{"formula": "rutile MnF2", "sg": "P42/mnm", "case": "neutral Li interstitial, 24-atom cell, Mn-rich", "xc": "revPBE", "remark": "doubtful: it includes the strain energy of another functional's geometry", "formation enthalpy [eV]": 0.84}
{"formula": "HfWO₄", "sg": "No. 31", "case": "(100) slab, 7.6 Å slab", "xc": "LDA", "DOS within ~0.2 eV of E_F [states/eV per atom]": 0.295}